Mg3Pd2Ga4 in C2/m by r²SCAN => absorption of a small sphere in water (400 to 700 nm) 14 μm²/μm³, absorption of a small sphere in water (700 to 1350 nm) 4.4 μm²/μm³
La2Ge5 in Cmmm, orthorhombic by r²SCAN => nearest neighbours (Ge–Ge) 2.53 Å, nearest neighbours (La–Ge) 3.14 Å